DFT results

At the r²SCAN + T-matrix and Boltzmann transport level, a vanadium-on-Ga substitution in GaAs (neutral defect with 2 unpaired electrons) (remark: this method missed its lab check; leaves out scattering by the defect's spin or reorientation) shows a critical defect density n_c for a 10% loss of lattice thermal conductivity (LTC) at 300 K of 3.9e+19 per cm³ and a critical defect density n_c for a 50% loss of lattice thermal conductivity (LTC) at 300 K of 5.7e+20 per cm³.
According to r²SCAN + T-matrix and Boltzmann transport, Cr on Al's site in alpha-Al2O3 (R-3c) (neutral, 3 unpaired electrons, averaged over directions) (remark: this method missed its lab check; leaves out scattering by the defect's spin or reorientation) has a critical defect density n_c for a 10% loss of lattice thermal conductivity (LTC) at 300 K of 1.9e+20 per cm³.